Calculated properties

Ce(HCO2)3 (R3m) by r2SCAN+U -> ⟨q_Bader⟩(Ce) 2.33 e, ⟨q_Bader⟩(H) 0.12 e, ⟨q_Bader⟩(C) 1.68 e, ⟨q_Bader⟩(O) -1.29 e